zinc tetraphosphide in P2$_1$/c by r2SCAN+SOC -> valence spin splitting 0.00 meV, valence spin splitting coefficient α 0.00 eV Å, conduction spin splitting 0.00 meV, conduction spin splitting coefficient α 0.00 eV Å